Simulation summary

Task: estimate the PBEsol ΔSCF on r2SCAN+rVV10 geometries result for a surface Zr atom (bonded to 6 O, and to O of the adsorbate; 1.7 Å below the adsorbate-free surface's top heavy atom) beside intact adsorbed MeOH on hydroxylated m-ZrO<sub>2</sub>(-111) slab with 4.5 bridge-bonded OH per nm² of surface (coverage 0.75 per nm²) (remark: its lab check passed, but had no case like this; its calibration, in a metal, may not carry over; a bond of the surface opens; less sure for a transition metal in a compound).
Answer: Zr 3d5/2 BE (vs. E<sub>vac</sub> of the adsorbate-free surface, one-point calibration to experiment) 185.83 eV

Task: estimate the r2SCAN ΔSCF on r2SCAN+rVV10 geometries result for a Zr atom (in a molecule with no bond to the surface; bonded to 4 N) of intact adsorbed Zr(NEtMe)4 on amorphous SiO<sub>2</sub> surface with OH at an areal density of 4.1 nm⁻² (coverage 0.69 per nm²) (remark: its lab check passed, but had no case like this; one small patch, and a learned potential made the glass; the surface is metastable, as it has a lower form; its calibration, in a metal, may not carry over; at best metastable, as a reacted form is lower; less sure for a transition metal in a compound).
Answer: Zr 3d5/2 BE (vs. E<sub>vac</sub> of the adsorbate-free surface, one-point calibration to experiment) 186.00 eV